[r2SCAN meta-GGA] GaNi4Ca [Cmmm] (remark: metallic, and in good metals electrons carry most of the heat): bulk over shear modulus = 2.04, longitudinal sound speed = 5.70 km/s, transverse sound speed = 3.10 km/s, mean sound speed = 3.46 km/s, Debye temperature = 429 K, minimum lattice thermal conductivity = 1.1 W/(m K)
[r2SCAN meta-GGA] Cr2MnCoSe6 [R3]: magnetisation = 0.60 T, spin polarisation at Fermi level = 97 %